DFT results

## monoclinic HfO2 (P21/c), Be on Hf's site, charge -2, atom: Hf with 7 O at 2.02 to 2.28 Å and 1 Be at 2.61 Å, 2.6 Å from the defect
DFT-r2SCAN results
Hf Bader charge q (ground state): 2.62 e
Hf Bader charge variation ΔQ with respect to the perfect lattice: -0.03 e